First-principles data

We ran DFT-PBEsol on BeOsGe in I4mm and found that its CBM effective mass is 0.47 m0.
When Ta4Cr3 in P6/mmm (uniaxial strain ∥ [0001]: +2.4%) is calculated with HISS+SOC, the calculated bandgap energy is 0.00 eV.
We ran DFT-PBEsol on Pt3Ge in I4/mcm and found that its density of electronic states g(E) within roughly 0.4 eV on either side of the Fermi level is 0.372 states/eV per atom.
When Li2InAlSeS3 in P1 (+1.6% biaxial strain in the (001) plane) is calculated with PET-MAD-S 1.6 (machine-learned potential), the lowest ω_opt(Γ) (< 0 if imaginary) is 92.07 cm⁻¹.